Calculated properties

[MACE-MPA-0 (machine-learned potential)] orthorhombic ScRhGa in Pnma: bulk modulus = 112 GPa
[HSE06 hybrid DFT] trigonal In2Sn2O5 in P-3m1: computed smallest direct gap = 0.933 eV